DFT results

At the r²SCAN level, PdNiCuSn (space group Pmmm) shows a density of states within about 0.2 eV of the Fermi level of 0.411 states/eV per atom and a mean Fermi velocity of 6.243 10⁵ m/s.

At the r²SCAN level, the Ta-V-Ir compound TaVIr10 (space group Imm2, No. 44) ((001) in-plane biaxial strain of +1.2%) shows a lattice constant a of 8.366 Å, a lattice constant b of 8.867 Å, a lattice constant c of 4.732 Å, a density of 20.38 g/cm³, a mean distance to the nearest neighbour of 2.703 Å and a shortest distance from Ta to its first shell of neighbours of 2.751 Å.

At the HSE level, LaYScAlO6 (space group R3) (-0.5% uniaxial strain along [11-20]) shows a calculated band gap of 5.98 eV.

At the r²SCAN level, the Mo-Pt-Au compound MoPtAu (space group Cmmm, No. 65) shows a density of 16.95 g/cm³, a mean distance to the nearest neighbour of 2.762 Å, a lattice constant a of 3.962 Å, a lattice constant b of 12.22 Å, a lattice constant c of 3.949 Å and a mean distance from the Au site to its 12 nearest neighbours of 2.847 Å.

At the mBEEF level, the Fe-Co-Pt compound Fe2Co7Pt3 (space group Cm, No. 8) ((001) in-plane biaxial strain of -3%) shows a density of states within about 0.4 eV of the Fermi level of 0.751 states/eV per atom, a spin polarisation near the Fermi level of -59.82 % and a largest spin moment on one atom of 2.962 μB.

At the r²SCAN level, As2InSe4Cl (space group C2/m, No. 12) (remark: without LO-TO splitting) shows a top optical phonon of 239 cm-1.

At the MS-PBEl level, MgBiF6 (magnesium bismuth fluoride) (space group C2/m, No. 12) (remark: doubtful: it includes the strain energy of another functional's geometry) shows an energy of formation of -2.34 eV/atom.

According to r²SCAN, the Mn-Ga-Al compound MnGa2Al6 (space group P-62m, No. 189) has an elastic constant C44 of 32.41 GPa, a Poisson's ratio (Hill average) of 0.290, a longitudinal speed of sound in a polycrystal of 6.055 km/s, a transverse speed of sound in a polycrystal of 3.295 km/s and an elastic Debye temperature of 440.0 K.